Q: What does RPBE give for Ge (Fd-3m) (stretched equally in all directions within (111), thickness unconstrained) (remark: not checked against measurements)?
A: The ideal biaxial strength (first peak of the true stress) is 9.69 GPa and the engineering biaxial strain at the peak stress is 18 %.

Task: estimate the optB88-vdW//r2SCAN+rVV10 result for HfCl4 adsorbed on bare Ru(0001) surface (1.01 nm² of surface per supercell) (remark: not checked against measurements).
Answer: molecular adsorption energy (negative if bound) -2.38 eV

Q: What does rev-vdW-DF2//r2SCAN+rVV10 give for restructured a-SiO2 terminated by free OH after adsorption of 4.1 HCl molecules per nm² (periodic surface cell, 1.45 nm² in area) (remark: a rebuilt layer, which a real surface needn't reach; one patch of a glass that a learned potential made)?
A: The shift of the vacuum level from the unmodified surface (against the potential deep in the slab) is 0.21 eV.

Task: estimate the r2SCAN result for a Zn atom (bonded to 4 O; 2.79 Å from the defect) at interstitial H (charge -1; as a hydroxyl; nearest metals Zn at 2.6 Å, In at 2.7 Å, Ga at 2.7 Å, Zn at 2.8 Å and Ga at 2.9 Å) in amorphous InGaZnO4 of low density (4.75 g/cm³) (remark: such values missed their lab check; a learned potential made the glass; metals trap two of the electrons, and in HSE06 such forms are almost never as stable as charge +1; includes a lasting rearrangement of the glass).
Answer: quadrupole coupling C_Q of ⁶⁷Zn -10.8 MHz and field-gradient asymmetry η 0.60

Q: What does r2SCAN-D4//ωB97X-D3(BJ) give for the gas-phase ion-pair formation e⁻ + Se(NH2)(OiPr) → Se(OiPr)⁺ + NH2⁻ + e⁻ (remark: not checked against measurements)?
A: The thermochemical threshold energy at 0 K is 10.13 eV.

Q: What does B2GP-PLYP-D3(BJ)//ωB97X-D3(BJ) give for gaseous WOCl4(C2H4) (name: tetrachloro(ethylene)oxotungsten) (remark: not checked against measurements)?
A: The vertical ionization energy is 10.61 eV, the adiabatic ionization energy (the cation is rearranged) is 9.42 eV, the vertical electron affinity is 3.10 eV, the adiabatic electron affinity is 3.39 eV and the anion vertical detachment energy is 3.55 eV.

Q: What does r2SCAN+rVV10 give for the reaction Al(C2H5)3* → Al vacancy + Al(C2H5)3(g) at a top Al atom (originally bonded to 5 F) on α-AlF3(01-12) at its fivefold site (1.92 nm² cell) (remark: not checked against measurements; a state may be metastable)?
A: The desorption energy of the etch product is 2.57 eV.

Q: What does r2SCAN+rVV10 give for the reaction HCl(g) → Cl(surface) + 1/2 H2(g) on TiN(111), with a full layer of O in the places of the next N, after adsorbing 3.2 Cl per nm² (0.93 nm² cell) (remark: not checked against measurements; a rebuilt layer, which a real surface needn't reach)?
A: The mean reaction energy (from zero up to this coverage) is -1.21 eV.

Q: What does PBEsol on HSE06 geometries give for the Au-B pair (Au_Si–B_Si) in Si (charge 0, spin 1, about C1 symmetry, nucleus: Si with 4 Si at 2.35 to 2.39 Å, 3.6 Å from the atom with the most spin) (remark: the ground state is unsure; the isotropic part lacks core polarization)?
A: The isotropic ²⁹Si hyperfine coupling a is -17.6 MHz and the axial ²⁹Si hyperfine coupling b (A∥ = a + 2b) is -2.88 MHz.

Task: estimate the r2SCAN+rVV10//rev-vdW-DF2 result for the fragmentation of adsorbed CH2CH into CH2 and CH adspecies on Si-terminated NiSi2(111) (remark: the same calculation in rev-vdW-DF2 missed its lab check).
Answer: activation barrier from the adsorbed reactant 2.17 eV

Task: estimate the r2SCAN+rVV10 result for a surface Mo atom (bonded to 2 O and 10 Mo, and to O of the adsorbate; 1.1 Å below the adsorbate-free surface's top heavy atom) beside intact adsorbed benzaldehyde on Mo(110) surface with a 1/2 ML (2×1) oxygen overlayer in threefold sites (at a coverage of 0.89/nm²).
Answer: shortest bond length Mo-O 2.05 Å, longest bond length Mo-O 2.08 Å, shortest bond length Mo-Mo 2.61 Å, longest bond length Mo-Mo 3.20 Å and bond length Mo-O (to the adsorbate) 2.18 Å

Task: estimate the RPBE ΔSCF on r2SCAN+rVV10 geometries result for an N atom (in C8H24N4Ta; bonded to 2 C and Ta; N-C 1.45 Å, N-Ta 2.04 Å) of reacted Ta(NMe2)5 (split into C8H24N4Ta (on Al and Ru), C2H5N (on Al and Ru) and H (on Ru)) on pristine RuAl(110) (at a coverage of 1.00/nm²) (remark: not checked against measurements; other products may be lower; the hole is probably overscreened in this small cell; a charge-transfer final state, so the main line may lie higher).
Answer: core-level N 1s binding-energy shift (relative to N bonded to 2 C and Ta in gaseous Ta(NMe2)5, the mean over its unlike such atoms, after adding the adsorbate-free surface's work function) 0.08 eV

Q: What does ωB97M-V//ωB97X-D3(BJ) give for gaseous AlMe(SMe)⁻ (anion of: (methanethiolato)(methyl)aluminium)?
A: The ground-state spin multiplicity is 1.

Q: What does r2SCAN give for an H atom (neighbours Ga at 1.65 Å (which has 4 O), Ga at 1.70 Å (4 O); nearest O at 2.35 and 2.46 Å) at an O vacancy holding one H (charge 0; as H on metal; the missing O was bonded to 3 Ga; nearest metals Ga at 1.7 Å, Ga at 1.8 Å, Ga at 2.4 Å, Ga at 3.0 Å and Ga at 3.2 Å) in amorphous Ga2O3 (remark: a learned potential made the glass; this form is never the stable one in HSE06)?
A: The net s spin on the atom (in its PAW sphere) is 0.000 electrons.

Task: estimate the LAK + Boltzmann transport with a constant mean free path result for Hg2Sr3 (P4/mbm) (structure optimized with r2SCAN) (remark: not checked against measurements; a lower, magnetic state may exist).
Answer: transverse orbital magnetoresistance Δρ/ρ (averaged over three axes, with field times mean free path at 100 T nm) 3.8 %, transverse orbital magnetoresistance Δρ/ρ (averaged over three axes, with field times mean free path at 1000 T nm) 51 %, longitudinal orbital magnetoresistance Δρ/ρ (averaged over three axes, with field times mean free path at 100 T nm) 1.6 % and longitudinal orbital magnetoresistance Δρ/ρ (averaged over three axes, with field times mean free path at 1000 T nm) 18 %

Q: What does RPBE ΔSCF on r2SCAN+rVV10 geometries give for a Mo atom (in C5MoO5; bonded to 5 C, and to 2 Cu of the surface) of the adsorbed product of the step Mo(CO)6 → Mo(CO)5* + CO* on pristine Cu(111) (at a coverage of 1.14/nm²) (remark: not checked against measurements; the product may have lower forms; less sure for a transition metal in a compound)?
A: The core-level Mo 3d5/2 binding-energy shift (relative to Mo bonded to 6 C in gaseous hexacarbonylmolybdenum, after adding the adsorbate-free surface's work function) is -2.13 eV.

Q: What does PBEsol on rescaled r2SCAN geometries give for an added hydrogen atom in amorphous TiN (in one cell, at the highest saddle of the easiest endless path, with nearby atoms N 1.40, Ti 1.78, Ti 2.26 Å away, without zero-point energy) (remark: not checked against measurements; for H in metallic glasses such barriers are mostly above the measured ones; a learned potential made the glass)?
A: The activation energy of permeation (per atom, from H2 gas) is 0.96 eV and the activation energy of diffusion is 1.62 eV.

Q: What does r2SCAN+rVV10 give for an unsupported (111) nanosheet comprising 5 cationic layers of m-ZrO2 (P21/c) (2 × (O → 2 F) per face per cell, cell area 49 Å²) (remark: not checked against measurements; the k-mesh can miss a band edge)?
A: The electron affinity (from the bulk band edge, mean of both faces) is 4.32 eV.

Task: estimate the B2GP-PLYP-D3(BJ)//ωB97X-D3(BJ) result for gaseous Zn(NCO)2 (name: bis(isocyanato)zinc) (remark: not checked against measurements).
Answer: vertical ionization energy 10.77 eV, adiabatic ionization energy 10.96 eV, vertical electron affinity 0.19 eV, adiabatic electron affinity 1.29 eV and anion vertical detachment energy 2.66 eV

Task: estimate the ωB97X-D3(BJ) result for gaseous GeH3(SiH3) (name: (silyl)germane).
Answer: zero-point energy 1.313 eV, lowest harmonic wavenumber 124 cm-1 and highest harmonic wavenumber 2252 cm-1

Q: What does r2SCAN on HSE06 geometries give for an O-site vacancy in HfO2 (Pca2_1) (charge +1, spin 1/2, on the O site with 3 Hf at a mean 2.10 Å, about C1 symmetry, nucleus: O with 4 Hf at 2.12 to 2.29 Å, 2.12 Å from the atom with the most spin) (remark: the electron may be partly the host's own; in a test radical the isotropic part was over 25% off the all-electron value)?
A: The isotropic ¹⁷O hyperfine coupling a is -13.2 MHz and the axial ¹⁷O hyperfine coupling b (A∥ = a + 2b) is -2.12 MHz.

Task: estimate the r2SCAN result for a random wurtzite Ga0.75Al0.25N alloy.
Answer: mean Bader charge of Ga 1.67 e, mean Bader charge of Al 2.50 e and mean Bader charge of N -1.87 e

Task: estimate the B2GP-PLYP-D3(BJ)//ωB97X-D3(BJ) result for the gas-phase dissociative ionization e⁻ + Sn(SiMe3)Cl3 → SnCl3⁺ + SiMe3 + 2 e⁻ (remark: not checked against measurements).
Answer: thermochemical threshold energy at 0 K 11.87 eV

Q: What does B2GP-PLYP-D3(BJ)//ωB97X-D3(BJ) give for the gas-phase ion-pair formation e⁻ + TeMe(SH) → Te(SH)⁻ + CH3⁺ + e⁻ (remark: not checked against measurements)?
A: The thermochemical threshold energy at 0 K is 9.93 eV.

Q: What does DD-RSH-CAM give for a B dopant on an Y site in C-type Y2O3 (at the 8a Wyckoff position with 6 O nearest neighbours, average distance 2.28 Å) (remark: the carriers may be the host's own; a charge may not be stable; the host's gap may be too wide)?
A: The transition level above valence band (+4/+3) is 1.60 eV, the transition level below conduction band (+4/+3) is 5.48 eV, the transition level above valence band (+3/+1) is 1.82 eV and the transition level below conduction band (+3/+1) is 5.26 eV.

Q: What does PBE0-D3(BJ)//ωB97X-D3(BJ) give for gaseous BMe2I (name: iododimethylborane) (remark: not checked against measurements; the ion is at best metastable)?
A: The adiabatic electron affinity is 0.11 eV and the anion vertical detachment energy is 0.98 eV.

Task: estimate the r2SCAN+rVV10//rev-vdW-DF2 result for breakdown of CH2NH already adsorbed on iridium (111) into CH2* and NH* (remark: the same calculation in rev-vdW-DF2 missed its lab check).
Answer: activation barrier from the adsorbed reactant 1.48 eV and energy of the transition state relative to the gas-phase reactant -0.70 eV

Q: What does ωB97M-V//ωB97X-D3(BJ) give for the gas-phase dissociation (CF3)2C=CH2⁺ → CF3C(CF2)CH2 + F⁺ (parent molecule: hexafluoroisobutene) (remark: not checked against measurements)?
A: The dissociation energy at 0 K is 10.98 eV.

Task: estimate the r2SCAN+rVV10 result for the reaction TiCl4 → TiCl3* + Cl* (with one of the surface's OH pulled off it and onto the Ti, so that the unit has no bond to the surface) on Cu2O(100) surface bearing 5.6 bridging OH groups per nm², representing the native oxide of copper (1.43 nm² of surface per supercell).
Answer: Ti-O distance at the transition state (a bond that the reaction forms) 1.80 Å, Cl-Cu distance at the transition state (a bond that the reaction forms) 2.94 Å, Ti-Cl distance at the transition state (a bond that the reaction breaks) 2.58 Å and lower bound on the transition state's imaginary frequency 36 cm-1

Task: estimate the r2SCAN ΔSCF on r2SCAN+rVV10 geometries result for a Si atom (bonded to 4 F, and to O of the surface) of intact adsorbed SiF4 on hydroxyl-terminated α-Al2O3(0001) at a bridging OH coverage of 15.3 nm⁻² (at a coverage of 0.73/nm²) (remark: not checked against measurements; a bond of the surface opens).
Answer: core-level Si 2p3/2 binding-energy shift (relative to Si bonded to 4 F in gaseous SiF4) -3.50 eV, initial-state part of the Si 2p3/2 shift (relative to Si bonded to 4 F in gaseous SiF4) -1.84 eV and final-state (screening) part of the Si 2p3/2 shift (relative to Si bonded to 4 F in gaseous SiF4) -1.66 eV

Task: estimate the rev-vdW-DF2//r2SCAN+rVV10 result for MoCl5 adsorbed on a full inhibitor layer of acetic acid (bound by AcOH + OH* → C2H3O2* + H2O; 4.1 per nm²), less one molecule per cell, on amorphous TiO2 with 4.1 OH per nm² (1.46 nm² cell) (remark: not checked against measurements; one patch of a glass that a learned potential made).
Answer: molecular adsorption energy (negative if bound) -1.03 eV

Task: estimate the r2SCAN+rVV10//rev-vdW-DF2 result for Rh(211) with adsorbed Rh(CH2CHCH2)(CO)2 (remark: the same calculation in rev-vdW-DF2 missed its lab check on binding energies; the slab's lower magnetic state isn't used).
Answer: harmonic free energy of adsorption at 10 Pa (200 °C) -3.51 eV, harmonic free energy of adsorption at 10 Pa (300 °C) -3.22 eV and harmonic free energy of adsorption at 10 Pa (400 °C) -2.93 eV